Simulation summary

| Formula | Symmetry | System | Method | Remark | Result |
|---|---|---|---|---|---|
| F | #166 | at 6 GPa | rVV10 | - | min. optical phonon freq. at Γ (imag. as negative) 63.45 1/cm |
| marcasite-type RuN2 | - | +4.5% uniaxial strain along [001], other dimensions held | r2SCAN-L | doubtful: the average over energy may be far from the value at the Fermi level itself, and can even change the other way | mean density of states in a window of roughly ±0.2 eV centred on E_F 0.475 states/eV per atom |
| GaAlIn2As2Sb2 | #6 | +3% biaxial strain in the (001) plane, other dimensions held | DFT (r2SCAN) | - | mean nearest-neighbour distance 2.624 angstrom; smallest first-neighbour distance of indium 2.707 angstrom; distance from In to its farthest first-shell neighbor 2.845 angstrom |
| Na2K2OSe | #99 | - | DFT-PBEsol | - | volume per atom 22.2 Å³/atom |